Computed values

A Ga atom (bonded to 6 O; 3.46 Å from the defect) at interstitial H (charge -1; as H on metal; nearest metals Zn at 1.6 Å, Zn at 1.7 Å, In at 3.2 Å, In at 3.2 Å and Ga at 3.3 Å) in a-InGaZnO4 was studied in HSE06 on r2SCAN geometries (remark: such values missed their lab check; a learned potential made the glass; usually not the lowest form at this charge), where its ⁷¹Ga quadrupolar coupling constant C_Q equals 9.1 MHz.